Q: What does MS0 give for Ti5Co4Ag (P4/mmm) (+1.5% uniaxial strain along [110])?
A: The density of states within about 0.2 eV of the Fermi energy is 0.570 states/eV per atom, the spin polarization near the Fermi level is 53.61 % and the largest local spin magnetic moment μ_spin is 1.309 Bohr magnetons.